Calculated properties

- wurtzstannite Cu<sub>2</sub>HgGeS<sub>4</sub>: DFT-r2SCAN theoretical density 5.51 g/cc, formation energy ΔE<sub>cp</sub> relative to the most competing phases 1 meV atom⁻¹, cohesive energy E<sub>c</sub> 3.37 eV/atom [observed: density 5.5185 g/cm³ (high-temperature orthorhombic, calculated from X-ray cell)]
- TiPt<sub>8</sub> (space group I4/mmm): DFT-r2SCAN theoretical density 19.59 g/cc, formation energy ΔE<sub>cp</sub> relative to the most competing phases -38 meV atom⁻¹, cohesive energy E<sub>c</sub> 6.06 eV/atom, DOS at the Fermi level 0.97 per eV per atom
- Ag8Hg7MoSb8Se16 (space group P1): r2SCAN+rVV10 theoretical density 7.22 g/cc, cohesive energy E<sub>c</sub> 2.62 eV/atom, DOS at the Fermi level 0.04 per eV per atom
- GeMo<sub>4</sub>S<sub>8</sub> (space group F-43m): r2SCAN+rVV10 theoretical density 5.13 g/cc, formation energy ΔE<sub>cp</sub> relative to the most competing phases 70 meV atom⁻¹, cohesive energy E<sub>c</sub> 4.90 eV/atom
- Na2Zn3 (space group R-3m): DFT-r2SCAN theoretical density 3.86 g/cc, formation energy ΔE<sub>cp</sub> relative to the most competing phases 59 meV atom⁻¹, cohesive energy E<sub>c</sub> 1.33 eV/atom, DOS at the Fermi level 0.33 per eV per atom
- MgAl<sub>2</sub>O<sub>4</sub> spinel (space group Fd-3m): DFT-r2SCAN theoretical density 3.58 g/cc, formation energy ΔE<sub>cp</sub> relative to the most competing phases -41 meV atom⁻¹, cohesive energy E<sub>c</sub> 6.15 eV/atom [observed: density 3.578 g/cm³ (spinel, 71.7 wt% Al2O3), cohesive energy 6.101 eV per atom]
- ScSb3Te6 (space group R-3m): r2SCAN+rVV10 theoretical density 6.03 g/cc, formation energy ΔE<sub>cp</sub> relative to the most competing phases 8 meV atom⁻¹, cohesive energy E<sub>c</sub> 3.21 eV/atom
- KPrMo<sub>2</sub>O<sub>8</sub> (space group C2/c): DFT-HSE06 theoretical density 4.68 g/cc, formation energy ΔE<sub>cp</sub> relative to the most competing phases 7 meV atom⁻¹
- Ti<sub>5</sub>Si (space group R32): DFT-r2SCAN theoretical density 4.58 g/cc, formation energy ΔE<sub>cp</sub> relative to the most competing phases 53 meV atom⁻¹, cohesive energy E<sub>c</sub> 4.99 eV/atom, DOS at the Fermi level 0.73 per eV per atom
- orthorhombic NiSi (space group Pnma): DFT (LDA) theoretical density 6.26 g/cc, formation energy ΔE<sub>cp</sub> relative to the most competing phases -42 meV atom⁻¹, DOS at the Fermi level 0.24 per eV per atom [observed: density 5.86 g/cm³ (B31 (MnP type))]
- TlAsO<sub>2</sub> (space group Cc): r2SCAN+rVV10 theoretical density 7.05 g/cc, formation energy ΔE<sub>cp</sub> relative to the most competing phases -11 meV atom⁻¹, cohesive energy E<sub>c</sub> 3.95 eV/atom
- rock-salt GeSe (space group Fm-3m): DFT-r2SCAN theoretical density 5.68 g/cc, formation energy ΔE<sub>cp</sub> relative to the most competing phases 99 meV atom⁻¹, cohesive energy E<sub>c</sub> 3.34 eV/atom [observed: GeSe (Pnma): cohesive energy 642 kJ/mol (heats of formation); GeSe (orthorhombic, Pnma): density 5.52 g/cm³]
- BaCu<sub>2</sub>Se<sub>2</sub> (space group Pnma): DFT-r2SCAN theoretical density 6.47 g/cc, formation energy ΔE<sub>cp</sub> relative to the most competing phases 1 meV atom⁻¹, cohesive energy E<sub>c</sub> 4.03 eV/atom
- PdHfTe<sub>2</sub> (space group P2<sub>1</sub>/c): r2SCAN+rVV10 theoretical density 8.35 g/cc, formation energy ΔE<sub>cp</sub> relative to the most competing phases 42 meV atom⁻¹, cohesive energy E<sub>c</sub> 4.84 eV/atom
- SrCu<sub>9</sub>Si<sub>4</sub> (space group I4/mcm): DFT-r2SCAN theoretical density 6.80 g/cc, formation energy ΔE<sub>cp</sub> relative to the most competing phases -59 meV atom⁻¹, cohesive energy E<sub>c</sub> 4.21 eV/atom, DOS at the Fermi level 0.16 per eV per atom
- LaMg<sub>9</sub>Pd<sub>3</sub> (space group C2/m): DFT-r2SCAN theoretical density 4.24 g/cc, formation energy ΔE<sub>cp</sub> relative to the most competing phases 44 meV atom⁻¹, cohesive energy E<sub>c</sub> 2.82 eV/atom, DOS at the Fermi level 0.49 per eV per atom
- Zn<sub>32</sub>Ta<sub>15</sub>SbO<sub>72</sub> (space group P3): DFT-r2SCAN theoretical density 7.70 g/cc, formation energy ΔE<sub>cp</sub> relative to the most competing phases 32 meV atom⁻¹, cohesive energy E<sub>c</sub> 5.37 eV/atom
- Pt<sub>3</sub>Ge (space group C2/m): DFT-r2SCAN theoretical density 17.77 g/cc, formation energy ΔE<sub>cp</sub> relative to the most competing phases 3 meV atom⁻¹, cohesive energy E<sub>c</sub> 5.55 eV/atom, DOS at the Fermi level 0.18 per eV per atom
- CdInPS (space group Pmn2<sub>1</sub>): r2SCAN+rVV10 theoretical density 4.77 g/cc, formation energy ΔE<sub>cp</sub> relative to the most competing phases 13 meV atom⁻¹, cohesive energy E<sub>c</sub> 3.20 eV/atom
- NaPt<sub>3</sub>B (space group P6/mmm): DFT-PBEsol theoretical density 14.09 g/cc, formation energy ΔE<sub>cp</sub> relative to the most competing phases -67 meV atom⁻¹, DOS at the Fermi level 0.29 per eV per atom
- pyrochlore Y<sub>2</sub>Ti<sub>2</sub>O<sub>7</sub> (space group Fd-3m), treated as non-magnetic: r2SCAN+rVV10 theoretical density 5.01 g/cc, cohesive energy E<sub>c</sub> 7.21 eV/atom [observed: Y2Ti2O7 (pyrochlore, Fd-3m): density 5.03 g/cm³ (directly measured density)]
- Sr<sub>4</sub>GaSb (space group Pnma): r2SCAN+rVV10 theoretical density 4.14 g/cc, formation energy ΔE<sub>cp</sub> relative to the most competing phases 0 meV atom⁻¹, cohesive energy E<sub>c</sub> 2.98 eV/atom, DOS at the Fermi level 0.04 per eV per atom
- L12 FeNi<sub>3</sub>: DFT-r2SCAN theoretical density 8.89 g/cc, formation energy ΔE<sub>cp</sub> relative to the most competing phases -29 meV atom⁻¹, cohesive energy E<sub>c</sub> 4.77 eV/atom, DOS at the Fermi level 0.60 per eV per atom
- Sc6Ni2Ge (space group P-62m): DFT-r2SCAN theoretical density 4.34 g/cc, formation energy ΔE<sub>cp</sub> relative to the most competing phases 116 meV atom⁻¹, cohesive energy E<sub>c</sub> 4.53 eV/atom, DOS at the Fermi level 0.89 per eV per atom
- Hf27Zr26NbN54 (space group P-1): DFT-r2SCAN theoretical density 10.46 g/cc, formation energy ΔE<sub>cp</sub> relative to the most competing phases 51 meV atom⁻¹, cohesive energy E<sub>c</sub> 7.32 eV/atom, DOS at the Fermi level 0.30 per eV per atom
- aurihydrargyrumite (Au<sub>6</sub>Hg<sub>5</sub>): DFT-r2SCAN theoretical density 16.20 g/cc, formation energy ΔE<sub>cp</sub> relative to the most competing phases 13 meV atom⁻¹, cohesive energy E<sub>c</sub> 2.09 eV/atom, DOS at the Fermi level 0.23 per eV per atom [observed: density 16.67 g/cm³ (hexagonal, X-ray density)]
- double perovskite Nd2NiRuO6: DFT-r2SCAN theoretical density 7.54 g/cc, formation energy ΔE<sub>cp</sub> relative to the most competing phases -14 meV atom⁻¹
- antifluorite Mg<sub>2</sub>C: DFT-r2SCAN theoretical density 2.53 g/cc, formation energy ΔE<sub>cp</sub> relative to the most competing phases 161 meV atom⁻¹, cohesive energy E<sub>c</sub> 3.52 eV/atom [observed: density 2.503 g/cm³ (cubic)]
- Dy<sub>2</sub>Ho<sub>2</sub>Ir<sub>3</sub> (space group I2<sub>1</sub>3): DFT-r2SCAN theoretical density 13.36 g/cc, formation energy ΔE<sub>cp</sub> relative to the most competing phases 86 meV atom⁻¹, DOS at the Fermi level 0.43 per eV per atom
- Ge<sub>7</sub>CF<sub>32</sub> (space group I-43m): DFT-r2SCAN theoretical density 2.97 g/cc, formation energy ΔE<sub>cp</sub> relative to the most competing phases 4 meV atom⁻¹, cohesive energy E<sub>c</sub> 3.98 eV/atom
- YHfZr<sub>2</sub>N<sub>4</sub> (space group R3m): DFT-r2SCAN theoretical density 8.43 g/cc, formation energy ΔE<sub>cp</sub> relative to the most competing phases 25 meV atom⁻¹, cohesive energy E<sub>c</sub> 7.09 eV/atom, DOS at the Fermi level 0.28 per eV per atom
- Cs<sub>2</sub>Na<sub>2</sub>As (space group R-3m): r2SCAN+rVV10 theoretical density 2.64 g/cc, formation energy ΔE<sub>cp</sub> relative to the most competing phases 42 meV atom⁻¹, cohesive energy E<sub>c</sub> 1.75 eV/atom, DOS at the Fermi level 0.28 per eV per atom